bilayer with Mo$_{0.5}$W$_{0.5}$Te$_{2}$ on top of PtTeS
functional: r2SCAN+rVV10 with HSE06 band edges
remark: unreliable, as it has next to no gap
conduction band offset of the top layer with respect to the bottom layer: 1.115 eV

MgAl2Se4 on GeS
functional: r2SCAN+rVV10 with HSE06 band edges
conduction band offset of the top layer with respect to the bottom layer: -0.191 eV

bilayer with phosphorene on top of PtSe$_{2}$
functional: r2SCAN+rVV10 with HSE06 band edges
conduction band offset of the top layer with respect to the bottom layer: 0.229 eV

Mo0.5W0.5Te2 on HfSeS
functional: r2SCAN+rVV10 with HSE06 band edges
conduction band offset of the top layer with respect to the bottom layer: 1.016 eV

HfSeS on PdS2
functional: r2SCAN+rVV10 with HSE06 band edges
conduction band offset of the top layer with respect to the bottom layer: -0.711 eV

bilayer with HfNCl on top of GaGeTe
functional: r2SCAN+rVV10 with HSE06 band edges
conduction band offset of the top layer with respect to the bottom layer: -0.427 eV

bilayer with PtTeS on top of HfS$_{2}$
functional: r2SCAN+rVV10 with HSE06 band edges
conduction band offset of the top layer with respect to the bottom layer: -0.388 eV

bilayer with MoSeTe on top of WSSe
functional: r2SCAN+rVV10 with HSE06 band edges
conduction band offset of the top layer with respect to the bottom layer: -0.109 eV

PdSe2 on HfSe2
functional: r2SCAN+rVV10 with HSE06 band edges
conduction band offset of the top layer with respect to the bottom layer: 1.011 eV

bilayer with PtS$_{2}$ on top of PtSeTe
functional: r2SCAN+rVV10 with HSE06 band edges
conduction band offset of the top layer with respect to the bottom layer: -0.382 eV

ZrNCl on Mo0.25W0.75Te2
functional: r2SCAN+rVV10 with HSE06 band edges
remark: unreliable, as it has next to no gap
conduction band offset of the top layer with respect to the bottom layer: -0.984 eV

bilayer with HfSeS on top of InSe
functional: r2SCAN+rVV10 with HSE06 band edges
conduction band offset of the top layer with respect to the bottom layer: -0.633 eV

bilayer with HfSSe on top of MoS$_{2}$
functional: r2SCAN+rVV10 with HSE06 band edges
conduction band offset of the top layer with respect to the bottom layer: -0.621 eV

bilayer with WSSe on top of PtSTe
functional: r2SCAN+rVV10 with HSE06 band edges
conduction band offset of the top layer with respect to the bottom layer: 0.417 eV

SnS2 on WTeS
functional: r2SCAN+rVV10 with HSE06 band edges
conduction band offset of the top layer with respect to the bottom layer: -0.502 eV

bilayer with Mo$_{0.25}$W$_{0.75}$Te$_{2}$ on top of GaSe
functional: r2SCAN+rVV10 with HSE06 band edges
conduction band offset of the top layer with respect to the bottom layer: -0.282 eV

bilayer with MoTeSe on top of SnS$_{2}$
functional: r2SCAN+rVV10 with HSE06 band edges
conduction band offset of the top layer with respect to the bottom layer: 0.728 eV

MoS2 on BiOI
functional: r2SCAN+rVV10 with HSE06 band edges
conduction band offset of the top layer with respect to the bottom layer: 0.616 eV

bilayer with antimonene on top of ZrNBr
functional: r2SCAN+rVV10 with HSE06 band edges
conduction band offset of the top layer with respect to the bottom layer: 1.067 eV

bilayer with MoTe$_{2}$ on top of WTeS
functional: r2SCAN+rVV10 with HSE06 band edges
conduction band offset of the top layer with respect to the bottom layer: 0.586 eV

WTe2 on MoTe2
functional: r2SCAN+rVV10 with HSE06 band edges
conduction band offset of the top layer with respect to the bottom layer: 0.090 eV

bilayer with GaSe on top of SnS$_{2}$
functional: r2SCAN+rVV10 with HSE06 band edges
conduction band offset of the top layer with respect to the bottom layer: 1.544 eV

bilayer with MoTe$_{2}$ on top of phosphorene
functional: r2SCAN+rVV10 with HSE06 band edges
conduction band offset of the top layer with respect to the bottom layer: 0.047 eV

arsenene on MoSi2N4
functional: r2SCAN+rVV10 with HSE06 band edges
conduction band offset of the top layer with respect to the bottom layer: 0.067 eV

bilayer with ZrSeS on top of HfSe$_{2}$
functional: r2SCAN+rVV10 with HSE06 band edges
conduction band offset of the top layer with respect to the bottom layer: -0.113 eV

bilayer with ZrS$_{2}$ on top of PtSeTe
functional: r2SCAN+rVV10 with HSE06 band edges
remark: unreliable, as it has next to no gap
conduction band offset of the top layer with respect to the bottom layer: -1.016 eV

PtSSe on PtSe2
functional: r2SCAN+rVV10 with HSE06 band edges
conduction band offset of the top layer with respect to the bottom layer: 0.207 eV

bilayer with HfSSe on top of WTeS
functional: r2SCAN+rVV10 with HSE06 band edges
conduction band offset of the top layer with respect to the bottom layer: -0.402 eV

bilayer with SnSe$_{2}$ on top of HfS$_{2}$
functional: r2SCAN+rVV10 with HSE06 band edges
conduction band offset of the top layer with respect to the bottom layer: -0.197 eV

ZrNCl on phosphorene
functional: r2SCAN+rVV10 with HSE06 band edges
conduction band offset of the top layer with respect to the bottom layer: -0.699 eV

bilayer with Mo$_{0.5}$W$_{0.5}$Te$_{2}$ on top of MoSe$_{2}$
functional: r2SCAN+rVV10 with HSE06 band edges
conduction band offset of the top layer with respect to the bottom layer: 0.122 eV

bilayer with HfSeS on top of HfS$_{2}$
functional: r2SCAN+rVV10 with HSE06 band edges
conduction band offset of the top layer with respect to the bottom layer: 0.145 eV